Calculated properties

Compound	Space group	Case	Method	Remark	Result	experiment
Ta2V4C3	P3m1	-	r2SCAN	-	ρ<sub>ab</sub> (phonon-limited, 300 K) 32.82 μΩ cm; phonon contribution to the c-axis resistivity at room temperature 33.14 μΩ cm; λ 0.251; electron mean free path at room temperature 10.60 nm	-
TiMoS4	Pm	-	HSE12	-	calculated band gap 0.00 eV	-
Sc<sub>2</sub>InN<sub>3</sub>	P2/m	-	PBEsol	-	avg. NN distance at the In site (6 neighbors) 2.296 Å	-
Al<sub>3</sub>BP<sub>3</sub>Sb	Amm2	-	r2SCAN	-	formation energy from the elements -0.40 eV per atom	-
CaSe	R3m	-	r2SCAN	-	ρ<sub>calc</sub> 3.717 g/cm^3; mean NN distance 2.968 Å; cell parameter a 4.127 Å; c 21.63 Å; avg. NN distance at the Ca site (6 neighbors) 2.988 Å	CaSe (cubic, Fm-3m): density = 3.8 g/cm³ (298 K)
ZrAu<sub>2</sub>Al	Fm-3m	-	SCAN	-	formation energy from the elements -0.80 eV per atom	-
In<sub>3</sub>Ti<sub>3</sub>AlAs<sub>7</sub>	R3m	-	PBEsol	doubtful	near-Fermi-level density of states (DOS, window half-width ≈ 0.4 eV) 0.605 states/eV per atom; maximum site-projected spin moment 0.956 μB	-
barium nickelate	P6<sub>3</sub>mc	-	r²SCANh	-	calculated band gap 2.69 eV	-
titanium monoboride	Pnma	-	PBEsol	-	near-Fermi-level density of states (DOS, window half-width ≈ 0.2 eV) 0.500 states/eV per atom; isotropic shear modulus μ (Hill approximation) 200.9 GPa; Young's modulus (Voigt–Reuss–Hill average) 461.5 GPa; ν (Hill average) 0.149; longitudinal sound velocity v<sub>l</sub> (polycrystalline) 10.19 km/s; polycrystalline transverse sound velocity 6.549 km/s	Young's modulus = 467 GPa (whisker)
La<sub>3</sub>ScS<sub>4</sub>	Pm-3m	-	SevenNet-0 (machine-learned potential)	-	volume per atom 23.7 Å³ per atom	-
Mg2CdHgSe4	Pm	+0.5% biaxial strain in the (100) plane	PBEsol	without LO-TO splitting	highest-frequency Γ mode without LO–TO splitting 291 1/cm	-
Na<sub>2</sub>HfCl<sub>4</sub>Br<sub>2</sub>	I4/m	-	GW (G₀W₀@PBE)	-	calculated band gap 6.28 eV	-
B33 HfPt	Cmcm	-	r2SCAN	-	near-Fermi-level density of states (DOS, window half-width ≈ 0.2 eV) 0.440 states/eV per atom; mean Fermi velocity ⟨v<sub>F</sub>⟩ 4.536 10⁵ m/s; direction-averaged Drude plasma frequency 4.042 eV; mean ρ<sub>0</sub> × λ over crystal directions 17.36 10⁻¹⁶ Ω m²	-
YCdSi	P-62m	cell parameters taken from YAgSi	r2SCAN	-	intrinsic resistivity at 300 K 86.7 μΩ cm	-
Mg2CoPtSb2	P-4m2	-	r²SCAN-L	doubtful	formation energy referenced to the F-43m phases of MgCoSb and MgPtSb -11.53 meV atom⁻¹	-
Nb<sub>2</sub>Rh<sub>2</sub>In	I4/mmm	-	LDA	-	near-Fermi-level density of states (DOS, window half-width ≈ 0.4 eV) 0.841 states/eV per atom	-